Q: What does PBEsol on r²SCAN+rVV10 geometries give for a shorted parallel-plate capacitor made of (0001)-oriented WZ GaN and (111)-oriented, nitrogen-terminated TaN electrodes (8 cation planes thick, rock-salt TaN strained to fit the film, abrupt single-domain model) (remark: the same calculation in r2SCAN+rVV10 missed its lab check; an electrode reconstructed; includes any change in the interface's bonding)?
A: The ΔΦB for electrons (P away from electrode − P toward electrode) is 0.28 eV.

Task: estimate the ωB97X-D3(BJ) result for the reactant complex of the gas-phase reaction SiCl3(CH2CH2CH3) + Si(O)(OSiH3)3 → SiCl3(CH2CH2CH2) + Si(OH)(OSiH3)3 (doublet; second reactant: a molecular model of a non-bridging oxygen, which is an Si-O radical; surface modeled: silica).
Answer: molar entropy at 298 K and 1 bar referenced to the isolated reactants -206.2 J/(mol K), Hirshfeld charge of the first reactant fragment 0.11 e and sum of atomic spin populations over the first reactant 0.04

Task: estimate the r2SCAN result for Zn0.67Mg0.33O (wurtzite), La content 8.33% of cation sites, compensating cation vacancies 4.17% of cation sites (stress-free, one quasi-random Zn26Mg16La4O48 cell) (remark: not checked against measurements).
Answer: longitudinal acoustic velocity along c (open circuit) 6.05 km s⁻¹

Task: estimate the ωB97M-V//ωB97X-D3(BJ) result for gaseous ZnH2 (name: zinc dihydride).
Answer: H 1s character of the vertically ionized orbital 96 %, weight of the vertical-ionisation hole orbital outside the span of the occupied free-atom shells 4 % and rms radius of the hole orbital for vertical ionization 1.7 Å